Simulation summary

## Sc$_6$IrCo (space group I4/mmm)
r²SCAN results
average DOS within approximately ±0.2 eV of the Fermi level: 1.165 states/eV per atom
spin polarisation in the vicinity of the Fermi level: -4.76 %
largest local magnetic moment (spin contribution): 1.423 μ_B

## FeNiMn$_2$O$_6$ (space group R3), on the lattice of FeNiTi2O6
PBEsol+DMFT results
largest paramagnetic-state d-shell local moment at long times: 3.792 μ_B
largest instantaneous d-shell magnetic moment: 3.822 μ_B